Formula  Space group  System  Theory  Remark  Result
C4CoFeMn2  I-4  -3.6% uniaxial strain along [001]  PBEsol+DMFT  -  calculated band gap 0.00 eV
Au2HgSiS3Se  Cm  -  hybrid DFT (HSE06)  -  calculated E_g (direct) 1.122 eV; directional harmonic mean hole mass ⟨1/m_h*⟩⁻¹ 0.434 mₑ
KH2PO3S  Cm  +2% biaxial strain in the (001) plane  DFT (PBEsol)  -  electron effective mass 0.45 mₑ
WAu4  R-3m  -  PET-OMat-S (machine-learned potential)  -  incompressibility 156 GPa
NbZr8  I4/mmm  -  DFT (PBEsol)  -  V/N 21.4 A^3/atom
elemental bromine (Br)  I4/mmm  -  LDA (VWN)  doubtful: it includes the strain energy of another functional's geometry  total energy with respect to the Cmce structure 95.75 meV per atom
dipotassium monoxide (K2O)  -  two-dimensional structure  WC  -  VBM depth below vacuum 1.67 eV
RuPt  Pmma  on the lattice of FePt  DFT (PBEsol)  -  D(E) averaged from about 0.4 eV below to about 0.4 eV above E_F 1.318 states/eV per atom
Co3RuTa2  R-3m  -  TM  doubtful: it includes the strain energy of another functional's geometry  ΔE_f -0.17 eV atom⁻¹
ZrTi3Ge2  Fmm2  +2.4% uniaxial strain along [100]  SevenNet-0 (machine-learned potential)  -  total energy per atom referenced to zero strain 3.113 meV per atom; uniaxial stress σ (positive in tension) 2.277 GPa
Ag2NiSn3  P3m1  -  PBEsol+DMFT  -  largest long-lived d-shell local moment in the paramagnetic state 0.076 μ_B; largest unscreened (instantaneous) d-shell local moment 0.955 μ_B; quasiparticle mass enhancement 1.151
Ba2CuInO3S  P4/nmm  +4.5% shear strain between [110] and [001]  DFT (r2SCAN)  doubtful: the cells may differ in a second way, such as a distortion that only some of them made, so their differences needn't come from the stated change  total energy per atom referenced to zero strain 5.052 meV per atom
FeInRuTa  F-43m  -  N12  -  V/N 14.8 A^3/atom
PRhZr  Pnma  -  r2SCAN+SOC  -  D(E) averaged from about 0.4 eV below to about 0.4 eV above E_F 0.233 states/eV per atom
AuBiTe  C2/c  +1.6% biaxial strain in the (001) plane  hybrid DFT (HSE06)  -  V/N 30.3 A^3/atom
Al2As5Ga5Sb2  R3m  +3% uniaxial strain along [0001]  DFT (r2SCAN)  -  total energy per atom referenced to zero strain 8.329 meV per atom; uniaxial stress σ (positive in tension) 3.637 GPa